Calculated properties

formula  space group  case  theory  result
WNi3Ru  Cm  -  DFT (r2SCAN)  average bond length from Ni to its 12 closest atoms 2.579 angstrom; average bond length from Ru to its 12 closest atoms 2.586 angstrom
Ge2SeO3  P21  -  hybrid DFT (HSE06)  computed band-gap energy 3.49 eV
Ta2Se  P4/nmm  Zr substituting for Ta (14-fold site), 1 in 16  rev-vdW-DF2  density of electronic states g(E) within roughly 0.4 eV on either side of the Fermi level 0.581 states/eV per atom
MgCdHg6S8  P-42m  -  DD-RSH-CAM  computed largest eigenvalue gap in the neighborhood of the Fermi level 1.236 eV; computed energy gap between occupied and unoccupied states 1.236 eV
Mg2ZnO3  Cmc21  (100) surface, 14.7 Å film  TASK  conduction band minimum below the vacuum level 0.90 eV
Ru2RhPt  P4mm  neutral point defect Pt(Rh), 32-atom supercell, referenced to the pure elements  DFT (PBEsol)  ΔE_f -0.13 eV
La4Cu2O  I4/mmm  neutral point defect Vac(O), 35-atom supercell, referenced to the pure elements  r2SCAN+D4  ΔE_f 6.91 eV
Sc2IrO6  P42/mnm  point defect Sr(Sc), 1 of 8 replaced  PET-OMat-S (machine-learned potential)  energy of substitution 3.84 eV